## bare ruthenium(0001), reaction [C6H15O3Si]* + HfCl4 → Cl* + [C6H15O3Si]HfCl3* at a full inhibitor layer of trimethoxy(propyl)silane (bound by Si(nPr)(OMe)3 → SiC6H15O3* + ½ H2; 1.9 per nm²), 1.57 nm² periodic slab, gas held at 10 Pa
transition-state theory on rev-vdW-DF2//r2SCAN+rVV10 results
remark: not checked against measurements; from a constrained structure, not a true saddle; with estimated vibrations
log10 k_fwd (k_fwd in s⁻¹, adsorbed reactant) at 250 °C: 7.4

## the aqueous cleavage of the Ge-O bond of GeCl3-OGeH3 (a cluster model of GeO2) by HF, 3 further explicit waters, etchant at 1 mol/L, associative path
LC-ωPBE-D3(BJ)/SMD//B3LYP-D4 results
remark: this method missed its lab check
product-complex free energy at 25 °C, referenced to the free reactants: 21.0 kJ/mol

## reaction Nb(Cp)* + H* → Nb* + CpH* on Si-terminated NbSi2(10-12)
RPBE//rev-vdW-DF2 results
remark: this method puts whole depositions too far uphill; the surface itself rearranges
reaction energy relative to isolated adsorbed species, without coadsorbate interactions: 2.35 eV

## SiHF3 adsorbed on W(110)
rev-vdW-DF2 results
remark: some starts fell apart, so it may be short-lived
zero-point energy change on adsorption (ΔZPE): 0.01 eV
net charge of the adsorbed species by Bader analysis: -0.08 e
adsorption-induced work function shift Δφ for a surface area of 1.14 nm² per adsorbate: -0.05 eV
largest harmonic frequency of the adsorbed species: 2288 cm^-1